DFT results

Task: estimate the DD-PBE0 on HSE06 geometries result for an O vacancy paired with B at the Mg position (VO–BMg) in MgO (charge 0, spin 1/2, about Cs symmetry, nucleus: O with 1 B at 1.50 Å and 5 Mg at 2.09 to 2.40 Å, 1.5 Å from the atom with the most spin, mean of 2 alike).
Answer: isotropic ¹⁷O HFCC -18.4 MHz, A$_{dip}$(¹⁷O) (A∥ = A$_{iso}$ + 2A_dip) -6.50 MHz, quadrupolar coupling constant χ of oxygen-17 -4.10 MHz and spin-up minus spin-down electron count in the atom's Voronoi cell 0.025 electrons

Task: estimate the PBEsol on HSE06 geometries result for vanadium (V, which isn't a vacancy) on Hf's site in monoclinic HfO2 [P21/c] (charge -2, spin 3/2, about C1 symmetry, nucleus: O with 2 Hf at 1.99 to 2.01 Å and 1 V at 2.09 Å, 2.09 Å from the atom with the most spin).
Answer: isotropic ¹⁷O HFCC 1.87 MHz, A$_{dip}$(¹⁷O) (A∥ = A$_{iso}$ + 2A_dip) 0.82 MHz, quadrupolar coupling constant χ of oxygen-17 -0.63 MHz and spin-up minus spin-down electron count in the atom's Voronoi cell 0.036 electrons